DFT results

- bare NiAl(110), ordered monolayer of the thiol C12H23F3S (R-SH → RS* + ½ H2, R = 12,12,12-trifluorododecyl), 4.33 molecules per nm², 1 per cell: optB88-vdW on rev-vdW-DF2 geometries (remark: this kind of calculation missed its lab check; such changes were mostly too negative; noisy by about 0.05 eV) change in work function on coating -0.16 eV